1. Zn$_2$SnO$_4$ (P$_{4122}$) with 6.25% of the Zn sites occupied by Hf (1.5×10²¹ cm⁻³), dopants: neutral and periodic, site neighbors: 6 O, lattice: undoped r2SCAN, site symmetry: 2, SOC: off: HSE06 on r²SCAN geometries (remark: not checked against measurements) calculated band gap of the undoped host 3.226 eV
2. γ-InSe (R3m) doped with P on 3.12% of the Se sites (5.3×10²⁰ cm⁻³), bulk van der Waals crystal, ordered neutral dopants on the site next to 3 In in the layer's lower half along z, lattice fixed at undoped-host r2SCAN+rVV10 values, 3m site, without spin-orbit coupling: HSE06 on r²SCAN+rVV10 geometries (remark: not checked against measurements) calculated band gap of the undoped host 1.118 eV
3. In-doped cubic ZnS (F-43m) with 6.25% of the Zn sites substituted (1.6×10²¹ cm⁻³), periodic dopants in the neutral charge state, lattice vectors of the r2SCAN-relaxed undoped host, spin-orbit effects omitted: HSE06 on r²SCAN geometries (remark: not checked against measurements) calculated band gap of the undoped host 3.355 eV, calculated gap between the doped cell's filled and empty bands (at the sampled k-points) 0.235 eV
4. oxygen-doped 2H-WSe$_2$ (P63/mmc) at a doping level of 6.7×10²⁰ atoms/cm³ (2.08% Se-site substitution), bulk layered structure, periodically repeated neutral impurities, r2SCAN+rVV10 lattice of the pure host, spin-orbit coupling not included: TASK on r²SCAN+rVV10 geometries (remark: not checked against measurements) calculated band gap of the undoped host 1.395 eV, calculated gap between the doped cell's filled and empty bands (at the sampled k-points) 1.319 eV
5. BP (F-43m) with Cd replacing 1.56% of the B atoms (6.7×10²⁰ cm⁻³), periodic dopants in the neutral charge state, lattice vectors of the r2SCAN-relaxed undoped host, spin-orbit effects omitted: HSE06 on r²SCAN geometries (remark: not checked against measurements) calculated band gap of the undoped host 1.963 eV
6. Si-substituted In$_2$O$_3$ (Ia-3, 1.56% of In atoms replaced, dopant density 4.8×10²⁰ cm⁻³), dopants: neutral and periodic, site neighbors: 6 O, lattice: undoped r2SCAN, site symmetry: -3, SOC: off: LAK on r²SCAN geometries (remark: not checked against measurements) calculated band gap of the undoped host 1.917 eV
7. β-Ga$_2$O$_3$ (space group C2/m) doped with 6.3×10²⁰ cm⁻³ Bi substituting for 1.67% of the Ga, dopants: neutral and periodic, site neighbors: 6 O, lattice: undoped r2SCAN, SOC: off: LAK on r²SCAN geometries (remark: not checked against measurements) calculated band gap of the undoped host 3.245 eV